Relaxed structures from a DFT study of the reaction SiHCl3* → SiHCl2* + Cl* on Ni/Si-terminated NiSi(111) precovered with 2.6 PF3 per nm²

They can include metastable forms and reference structures, such as a clean host or a free molecule. Learned potentials proposed many of the starting structures, and made any amorphous part.

A slab (F9Ni42P3Si48), relaxed in rev-vdW-DF2 with the first 51 atoms held:
102
Lattice="12.2077 0 0 -3.6401 9.4845 0 0 0 27.5" pbc="T T F"
Si 10.925 0.632 6
Si 5.643 3.794 6
Si 0.36 6.955 6
Ni 10.224 2.833 6.214
Ni 4.942 5.995 6.214
Ni -0.341 9.156 6.214
Si 5.426 0.475 6.349
Si 0.144 3.637 6.349
Si 7.069 6.798 6.349
Si 1.746 1.488 6.425
Si 8.671 4.65 6.425
Si 3.389 7.811 6.425
Ni 3.874 2.291 6.56
Ni -1.409 5.453 6.56
Ni 5.516 8.614 6.56
Si 8.455 1.331 6.774
Si 3.172 4.492 6.774
Si -2.11 7.654 6.774
Ni 6.365 2.25 7.511
Ni 1.083 5.412 7.511
Ni 8.008 8.573 7.511
Ni -0.119 1.743 7.78
Ni 6.806 4.905 7.78
Ni 1.523 8.066 7.78
Si 9.998 2.662 8.517
Si 4.716 5.824 8.517
Si -0.567 8.985 8.517
Ni 2.372 1.702 8.731
Ni 9.297 4.863 8.731
Ni 4.015 8.025 8.731
Si 6.102 0.357 8.942
Si 4.499 2.505 8.866
Si 0.82 3.518 8.942
Si -0.783 5.667 8.866
Si 7.745 6.68 8.942
Si 6.142 8.828 8.866
Ni 8.229 1.16 9.077
Ni 2.947 4.321 9.077
Ni -2.336 7.483 9.077
Si 0.603 0.2 9.291
Si 7.528 3.361 9.291
Si 2.246 6.522 9.291
Ni 10.721 1.119 10.028
Ni 5.438 4.28 10.028
Ni 0.156 7.441 10.028
Ni 4.236 0.612 10.296
Ni -1.046 3.773 10.296
Ni 5.879 6.934 10.296
Si 2.147 1.531 11.033
Si 9.072 4.692 11.033
Si 3.789 7.854 11.033
Ni 6.709 0.576 11.248
Ni 1.436 3.712 11.246
Ni 8.364 6.889 11.226
Si 8.857 1.355 11.375
Si 5.154 2.386 11.439
Si 3.583 4.526 11.417
Si -0.098 5.545 11.44
Si -1.703 7.678 11.394
Si 6.831 8.697 11.453
Ni 0.396 0.01 11.572
Ni 7.302 3.159 11.555
Ni 2.044 6.325 11.585
Si 1.341 8.541 11.768
Si -0.331 2.217 11.872
Si 6.617 5.388 11.854
Ni -0.793 9.459 12.522
Ni 9.772 3.137 12.575
Ni 4.526 6.314 12.595
Ni 3.276 2.604 12.835
Ni -1.993 5.801 12.792
Ni 4.935 8.938 12.805
Si 1.295 3.479 13.635
Si 8.261 6.691 13.612
Si 6.551 0.279 13.65
Ni 5.71 2.485 13.651
Ni 0.484 5.708 13.667
Ni 7.461 8.895 13.674
Si 9.436 1.214 13.923
Si 7.819 3.202 13.872
Ni 1.156 8.181 13.948
Si 1.04 0.199 13.996
Si 4.194 4.384 13.977
Si 2.607 6.383 13.966
Si -1.05 7.552 13.997
Si -1.088 4.219 14.14
Si 4.135 0.909 14.213
Ni -0.596 1.956 14.238
Ni 6.419 5.092 14.193
Si 5.878 7.382 14.2
P 2.568 0.576 16.077
P 11.153 2.104 16.312
P 6.479 5.101 16.302
F 2.64 2.046 16.691
F 9.856 2.906 16.754
F 1.331 0.108 17.01
F 6.613 3.719 17.049
F 7.666 5.859 17.012
F -0.023 9.299 17.012
F 10.853 0.791 17.125
F 5.29 5.691 17.157
F -0.046 2.788 17.305
